Calculated properties

Calculations on tetragonal Ru2 Ta1 Ti1 (P4/mmm) with GGA-PBE yield a ρ<sub>0λ</sub> averaged over transport directions of 9.888 10⁻¹⁶ Ω m², an in-plane ρ<sub>0</sub> × λ (⊥ c) of 10.90 10⁻¹⁶ Ω m², a ρ<sub>0λ</sub> along c of 8.344 10⁻¹⁶ Ω m², a Poisson's ratio from the Hill-averaged bulk and shear moduli of 0.354, a longitudinal sound speed in the polycrystalline material of 5.311 km/s and a transverse acoustic velocity v<sub>T</sub> in polycrystalline form of 2.526 km/s. Calculations on CoAl3 (P4/mmm) with GGA-PBE yield a ρ<sub>0λ</sub> averaged over transport directions of 9.703 10⁻¹⁶ Ω m², an in-plane ρ<sub>0</sub> × λ (⊥ c) of 9.948 10⁻¹⁶ Ω m², a ρ<sub>0λ</sub> along c of 9.249 10⁻¹⁶ Ω m² and a Poisson's ratio from the Hill-averaged bulk and shear moduli of 0.368. Calculations on tetragonal Cu1 In1 Pt2 (P4/mmm) with GGA-PBEsol yield a ρ<sub>0λ</sub> averaged over transport directions of 15.38 10⁻¹⁶ Ω m², an in-plane ρ<sub>0</sub> × λ (⊥ c) of 18.44 10⁻¹⁶ Ω m², a ρ<sub>0λ</sub> along c of 11.54 10⁻¹⁶ Ω m², a Poisson's ratio from the Hill-averaged bulk and shear moduli of 0.341, a longitudinal sound speed in the polycrystalline material of 4.334 km/s and a transverse acoustic velocity v<sub>T</sub> in polycrystalline form of 2.131 km/s. With GGA-PBE, we obtain for tetragonal Al1 Co2 Nb1 (P4/mmm) a ρ<sub>0λ</sub> averaged over transport directions of 8.300 10⁻¹⁶ Ω m², an in-plane ρ<sub>0</sub> × λ (⊥ c) of 8.159 10⁻¹⁶ Ω m², a ρ<sub>0λ</sub> along c of 8.598 10⁻¹⁶ Ω m², a Poisson's ratio from the Hill-averaged bulk and shear moduli of 0.295, a longitudinal sound speed in the polycrystalline material of 6.415 km/s and a transverse acoustic velocity v<sub>T</sub> in polycrystalline form of 3.457 km/s.